Calculated properties

At the r²SCAN+D3(BJ) level, a (10-10)-oriented surface of ZnTi6As2 (space group P-62m) (11.9 Å thick layer) shows a surface energy σ of 2.46 J/m². According to r²SCAN, F_O (4-fold site) in CuUBa2O6 (space group I4/m) (1 in every 18 substituted) has a net μ_spin per cell of 2 μ_B and a highest spin moment of any atom of 0.557 μ_B. According to HSE06, a neutral Ga vacancy (10-fold site) in SrAg3Ga9 (space group P-1) (26-atom cell) has an electronic density of states near the Fermi level (within about 0.4 eV) of 0.275 states/eV per atom. According to HSE06, N_O (site 1 of 4) in CrLaO4 (space group P2_1/c) (1 in every 16 substituted) has a substitution energy of 3.44 eV. According to HSE06, the (10-10) surface of MgSn5 (space group P-62m) (9.8 Å film) has an electronic density of states near the Fermi level (within about 0.2 eV) of 0.412 states/eV per atom. According to r²SCAN+SOC, a (0001)-oriented surface of Zn3Ta (space group P6_3/mmc) (15.5 Å thick layer) has a calculated energy gap of 0.00 eV. According to PET-OMat-S (machine-learned potential), Ga7AlP4As4 (space group P-1) has a Voigt–Reuss–Hill shear modulus of 14.68 GPa, a VRH Young's modulus of 41.25 GPa, a maximum phonon frequency at Γ (simulation cell) of 297.1 1/cm, an E_mix (ref. Al2PAs and Ga2PAs, both C2/m) of 3.704 meV/atom, a νH of 0.405 and a longitudinal sound velocity vl (polycrystalline) of 4.172 km/s. According to r²SCAN-L, AlTi6As2 (space group P31m) has an electronic density of states near the Fermi level (within about 0.4 eV) of 0.608 states/eV per atom. At the PET-OMAD-S (machine-learned potential) level, a (001)-oriented surface of Zn6Cu5 (space group Immm) (11.3 Å thick layer) shows a surface energy σ of 1.38 J/m². According to r²SCAN+D3(BJ), neutral Hf_In in InNbHf (space group I4mm) (27-atom supercell, referenced to the pure elements) has a defect formation enthalpy ΔHf of 0.17 eV. At the PBEsol level, CuHf3C (space group Cmcm) shows an incompressibility of 159 GPa. According to mBJ, Re_Pd in L12 SnPd3 (1 in every 24 substituted) (remark: doubtful: the moment doesn't fit the electron count, so bands are partly filled on this k-mesh) has a net μ_spin per cell of 2.637 μ_B and a highest spin moment of any atom of 1.879 μ_B. According to SevenNet-l3i5 (machine-learned potential), WNbB (space group Cmcm) has an E_f of -0.51 eV atom⁻¹. At the r²SCAN+D3(BJ) level, a two-dimensional (2D) nanosheet of Hf3Te2 (space group I4/mmm) (thickness of 3 layers) shows an electronic density of states near the Fermi level (within about 0.2 eV) of 0.392 states/eV per atom. According to r²SCAN+D3(BJ), a two-dimensional (2D) nanosheet of TeSe2 (space group R-3m) (1-layer slab) has a calculated energy gap of 0.67 eV. At the PBEsol level, Mn4NbZr (space group P-3m1) shows a polycrystalline transverse sound velocity of 2.617 km/s and an elastic-constant Debye temperature TD of 372.1 K. At the PET-OMat-S (machine-learned potential) level, the (010) surface of Y2IrNi (space group P21/m) (8.1 Å film) shows a surface energy σ of 1.29 J/m². At the rev-vdW-DF2 level, a neutral Te-on-S antisite (site 4 of 4) in WSTe (space group Cm) (24-atom cell) shows a calculated largest energy gap near the Fermi level of 0.675 eV and a calculated E_LUMO − E_HOMO of 0.675 eV. At the LDA level, neutral V_Ba in IrBa2O4 (space group P4/mmm) (periodic cell with 28 atoms) (remark: not the ground state) shows a net μ_spin per cell of 9.97 μ_B and a highest spin moment of any atom of 1.238 μ_B. According to r²SCAN+rVV10, F_O (site 1 of 2) in TaInMn2O6 (space group R3) (1 in every 24 substituted) (remark: doubtful) has a net μ_spin per cell of 0.407 μ_B and a highest spin moment of any atom of 4.317 μ_B. At the r²SCAN+rVV10 level, a (110)-oriented surface of Fr2TeS2 (space group Cmc2_1) (19.2 Å thick layer) (remark: doubtful: it includes the strain energy of another functional's geometry) shows a surface energy σ of 0.27 J/m². According to PBEsol, neutral V_La in Al4AgAu3La2 (space group P-4m2) (30-atom supercell, referenced to the pure elements) has a defect formation enthalpy ΔHf of 4.06 eV. At the r²SCAN level, Sr3AsClBr2 (space group P4/mmm) shows a lattice parameter along the a axis of 6.167 angstrom and a c-axis length of 6.274 angstrom. At the LDA level, GaCo2Ge (space group Fm-3m) shows an electronic density of states near the Fermi level (within about 0.2 eV) of 0.425 states/eV per atom, an avg. Fermi velocity vF of 4.422 10⁵ m/s, a spin polarization near the Fermi level of 22.40 % and a highest spin moment of any atom of 0.599 μ_B.